HgTe (mercury(II) telluride) in P3221, no. 154, -1% isotropic strain within the (11-20) plane by HSE06 -> calculated band gap 1.2 eV; vs experiment: unstrained HgTe (F-43m): band gap = 0.0 eV (300 K)
BeMg3Se4 in P-43m, no. 215 by HSE06 -> calculated band gap 3.7 eV
CsI2 in C2/m, no. 12 by r2SCAN -> calculated band gap 1.9 eV
ZrBa2Li2Se5 in C2/m, no. 12 by PBEsol -> calculated band gap 0.5 eV
AgK3Cl4 in Cmmm, no. 65 by HSE06 -> calculated band gap 4.6 eV
B19 WIr in Pmma by WC -> calculated band gap 0.0 eV
VAu4 in I4/mmm by r²SCAN-L -> calculated band gap 0.0 eV
zinc-blende cadmium(II) sulfide in F-43m, no. 216 by v2-sregTM -> calculated band gap 1.3 eV; vs experiment: band gap = 2.4 eV (sphalerite)